* KZnP (space group P63/mmc), Ge substituting for P, 1 in 8: r2SCAN+rVV10 (remark: doubtful: the moment doesn't fit the electron count, so bands are partly filled on this k-mesh) M_tot per cell 0.556 μB, largest on-site spin moment 0.116 μB
* Ga1 La1 Mg1 Pd2 (space group #119), calcium substitutional on lanthanum (Ca_{La}), 1 out of 5: HSE06 hybrid DFT N(E) within ~0.4 eV of E_F 0.447 states/eV per atom
* (11-20)-oriented Ag1 Ga1 Zn2 surface (space group #160), thickness t = 4.4 Å: HSE06 hybrid DFT calculated VBM–CBM gap 0.0 eV
* (11-20)-oriented Ba1 Ir1 O6 Pd1 surface (space group #149), thickness t = 7.8 Å: HSE12s largest on-site spin moment 0.785 μB
* FeAl5 (space group Pmma), (001) surface, 20.8 Å film: OFR2 N(E) within ~0.2 eV of E_F 0.407 states/eV per atom
* ordered LaPtSb0.5P0.5 (space group #156), neutral phosphorus antisite on the platinum site (P_{Pt}) (next to 3 Sb), supercell of 24 atoms: r2SCAN+SOC N(E) within ~0.4 eV of E_F 0.435 states/eV per atom
* Ni4 Pd4 Pt1 (space group #139), gold substitutional on nickel (Au_{Ni}), 1 out of 12: r2SCAN meta-GGA energy of substitution 0.0 eV
* Pt4S4Se3Te (space group Pm), neutral Pt vacancy (site 3 of 4), 24-atom cell, from the pure elements: HSE06+D3(BJ) (remark: doubtful: it includes the strain energy of another functional's geometry) energy of formation 3.3 eV
* (010)-oriented Rh5 V1 surface (space group #65), thickness t = 5.6 Å: r2SCAN meta-GGA N(E) within ~0.2 eV of E_F 0.927 states/eV per atom
* (11-20)-oriented Cr3 N1 surface (space group #182), thickness t = 6.9 Å: HSE06 hybrid DFT N(E) within ~0.2 eV of E_F 0.449 states/eV per atom
* Cs4KCuO2Se (space group P4/mmm), I substituting for Se, 1 in 4: r2SCAN+D4 energy of substitution 0.3 eV
* (100)-oriented Hf2 Si2 Ta1 surface (space group #127), thickness t = 6.8 Å: r2SCAN meta-GGA N(E) within ~0.2 eV of E_F 0.766 states/eV per atom
* Sn2Si5C2Ge5 (space group P1), neutral C vacancy (next to 3 Si and 1 Sn), 28-atom cell: r2SCAN meta-GGA N(E) within ~0.4 eV of E_F 0.184 states/eV per atom
* cubic BaNbO3, manganese substitutional on niobium (Mn_{Nb}), x_Mn = 25%: PBEsol+DMFT largest lasting magnetic moment of any d shell in the paramagnetic regime 4.803 μB, largest equal-time local magnetic moment of any d shell 4.823 μB
* (10-10)-oriented B6 Hf1 V2 surface (space group #191), thickness t = 13.7 Å: mBEEF N(E) within ~0.2 eV of E_F 0.360 states/eV per atom
* Ir3 Rh1 (space group #123), neutral iridium antisite on the rhodium site (Ir_{Rh}), supercell of 32 atoms: r2SCAN meta-GGA average displacement of first-nearest-neighbor atoms away from the defect site -0.004 Å, greatest distance moved by any host atom 0.007 Å